{"formula": "Ce-doped tetragonal Hf₀.₅Zr₀.₅O₂ (P42/nmc) with 6.25% of the cation sites substituted", "case": "film constrained in plane to the (111) net of the polar phase, biaxially strained by +3%, own lowest-energy orientation, alloy modeled by one Hf₁₅Zr₁₅Ce₂O₆₄ SQS", "xc": "PBEsol", "remark": "not checked against measurements; the tetragonal cell is distorted, and is tetragonal only on average", "short lattice constant of the pseudocubic cell [angstrom]": 5.116, "intermediate pseudo-cubic cell parameter [angstrom]": 5.149, "maximum pseudocubic lattice parameter [angstrom]": 5.253}